First-principles data

compound, space group, case, theory, remark, result
monoclinic HfO2, P21/c, "O vacancy adjacent to Ba replacing Hf, charge 0, on the O site with 3 Hf at 2.04 to 2.14 Å, atom: Hf with 6 O at 2.01 to 2.15 Å, 2.3 Å from the defect", PBEsol ΔSCF on r²SCAN geometries, "such values missed their lab check, which had only other elements; the frozen core may make Hf's shifts 10 to 20% too large", Hf 4f core-electron binding energy shift (ΔCEBE) relative to the pristine lattice 0.29 eV
α-cristobalite SiO2(101) slab terminated by 2.4 Me3SiO and 2.4 OH groups per nm² of surface, -, "Cl atom (bonded to Mo; accepting an H bond from O; one of 2 alike) of intact adsorbed MoCl5, adsorption density 0.61 nm⁻²", r²SCAN ΔSCF on r²SCAN+rVV10 geometries, "its lab check passed, but had no case like this; one of several forms of this termination", "Cl 2p3/2 core-level binding energy (CLBE, from the surface's pre-adsorption vacuum level, aligned to one measured peak) 203.72 eV"
Ru(0001)-(2×2) with 0.25 ML of O in hcp sites, -, "intact adsorbed SiBr4, adsorption density 0.99 nm⁻²", r²SCAN on r²SCAN+rVV10 geometries, "at best metastable, as a reacted form is lower", work function with the adsorbate present 5.02 eV
"amorphous mixed oxide of indium, gallium and zinc in the atomic proportions 2:3:1", -, "O atom (neighbours Ga at 1.83 Å (which has 4 O), In at 2.12 Å (4 O), In at 2.13 Å (4 O); 2.69 Å from the defect) at an O vacancy (charge 0; the missing O was bonded to 3 In; nearest metals In at 1.4 Å, In at 2.1 Å, In at 2.2 Å, Ga at 3.1 Å and Zn at 3.3 Å)", r²SCAN ΔSCF, not checked against measurements; a learned potential made the glass, O 1s core-level shift (CLS) from the mean O binding energy in the pristine film -0.09 eV